Calculations on Si dangling bond with two Si and one O back bonds near the Si(001)/SiO₂ interface (1.2 Å into the Si from interface 1, total charge -1, reaction: Si-H → bare Si + H in a nearby bond) with HISS + transition-state theory with a kT/h prefactor (remark: one path at one site in one model; a carrier stays in the bands, so the reacting atoms have another charge; the same calculation in HSE06 missed its lab check) yield a lg(kf/s⁻¹), ZPE-corrected, at 125 °C of -26.4, a lg(kf/s⁻¹), ZPE-corrected, at 400 °C of -10.1, a log10 k_−1 (k_−1 in s⁻¹, reverse step, ZPE-corrected) at 125 °C of 5.9 and a log10 k_−1 (k_−1 in s⁻¹, reverse step, ZPE-corrected) at 400 °C of 9.0.